DFT-PBEsol gives LaCsSe2 in P-3m1 a C13 of 18.18 GPa, a C33 of 62.51 GPa, a C44 of 13.93 GPa, a Poisson's ratio (Hill) of 0.287, a speed of sound (longitudinal, polycrystalline) of 3.299 km s⁻¹ and an isotropic aggregate VS of 1.802 km s⁻¹. DFT-r2SCAN gives InPd2Pt in P4/mmm a C13 of 161.2 GPa, a C33 of 220.1 GPa, a C44 of 80.79 GPa, a Poisson's ratio (Hill) of 0.366, a speed of sound (longitudinal, polycrystalline) of 4.322 km s⁻¹ and an isotropic aggregate VS of 1.988 km s⁻¹. DFT-PBEsol gives Ga2Zn2MgO6 in R3m a C13 of 104.4 GPa, a C33 of 272.1 GPa, a C44 of 47.90 GPa, a Poisson's ratio (Hill) of 0.363, a speed of sound (longitudinal, polycrystalline) of 6.552 km s⁻¹ and an isotropic aggregate VS of 3.039 km s⁻¹. HSE06+D3(BJ) predicts that PtTiZrS6 in P3m1 has a C13 of 18.05 GPa, a C33 of 54.68 GPa, a C44 of 23.68 GPa and a Poisson's ratio (Hill) of 0.206. HSE12 gives AlRhPt2 in P4/mmm a C13 of 189.7 GPa, a C33 of 372.1 GPa, a C44 of 151.1 GPa, a Poisson's ratio (Hill) of 0.290, a speed of sound (longitudinal, polycrystalline) of 5.258 km s⁻¹ and an isotropic aggregate VS of 2.858 km s⁻¹. DFT-HSE06 predicts that Al2InAsSb2 in P3m1 has a C13 of 29.89 GPa, a C33 of 113.0 GPa, a C44 of 27.68 GPa, a Poisson's ratio (Hill) of 0.264, an empirical-model Hv of 4.699 GPa and a speed of sound (longitudinal, polycrystalline) of 4.562 km s⁻¹. DFT-HSE06 gives MgSm2Y in P4mm a C13 of 13.51 GPa, a C33 of 33.45 GPa, a C44 of 19.49 GPa, a largest local magnetic moment (spin contribution) of 6.349 μ_B, a Poisson's ratio (Hill) of 0.190 and a speed of sound (longitudinal, polycrystalline) of 2.960 km s⁻¹. DFT-PBEsol gives AlAuSe2 in R-3m a C13 of 44.06 GPa, a C33 of 281.5 GPa, a C44 of 7.11 GPa and a Poisson's ratio (Hill) of 0.362. DFT-PBEsol predicts that RuNbSi in I4mm has a C13 of 170.8 GPa, a C33 of 343.6 GPa, a C44 of 101.3 GPa, a Drude plasma energy ħω_p averaged over directions of 4.385 eV, a free-carrier plasma energy in the ab plane of 4.553 eV and a ħω_p,c of 4.029 eV. HISS gives Ni2PdCo in P4/mmm (remark: doubtful: it relaxed to a cell whose proportions differ from the given one's by over 8%) a C13 of 76.11 GPa, a C33 of 194.9 GPa, a C44 of 41.58 GPa, a largest local magnetic moment (spin contribution) of 2.598 μ_B, a Poisson's ratio (Hill) of 0.340 and a speed of sound (longitudinal, polycrystalline) of 4.622 km s⁻¹. DFT (LDA) predicts that NbNaCs2Se4 in I-42m has a C13 of 6.17 GPa, a C33 of 48.39 GPa, a C44 of 2.70 GPa and a Poisson's ratio (Hill) of 0.357. DFT (LDA) gives Cu2STe in P-4m2 a C13 of 86.78 GPa, a C33 of 106.9 GPa, a C44 of 14.64 GPa, a Poisson's ratio (Hill) of 0.445, a speed of sound (longitudinal, polycrystalline) of 4.146 km s⁻¹ and an isotropic aggregate VS of 1.305 km s⁻¹. DFT-PBEsol predicts that YLiTe2 in R-3m has a C13 of 20.65 GPa, a C33 of 56.87 GPa, a C44 of 19.05 GPa, a Poisson's ratio (Hill) of 0.248, a speed of sound (longitudinal, polycrystalline) of 3.514 km s⁻¹ and an isotropic aggregate VS of 2.036 km s⁻¹. DFT-PBEsol predicts that Cd4CsP3 in P4/mmm has a C13 of 16.29 GPa, a C33 of 44.10 GPa, a C44 of 11.61 GPa, a Poisson's ratio (Hill) of 0.272, a speed of sound (longitudinal, polycrystalline) of 3.211 km s⁻¹ and an isotropic aggregate VS of 1.797 km s⁻¹. DFT-HSE06 predicts that Pd2YZn in P4/mmm has a C13 of 81.74 GPa, a C33 of 181.6 GPa, a C44 of 32.13 GPa, a Poisson's ratio (Hill) of 0.346, a speed of sound (longitudinal, polycrystalline) of 4.279 km s⁻¹ and an isotropic aggregate VS of 2.076 km s⁻¹. DFT-PBEsol predicts that ZnPtRhNb in I-4m2 has a C13 of 185.8 GPa, a C33 of 368.9 GPa, a C44 of 90.91 GPa, a Drude plasma energy ħω_p averaged over directions of 3.301 eV, a free-carrier plasma energy in the ab plane of 2.861 eV and a ħω_p,c of 4.039 eV.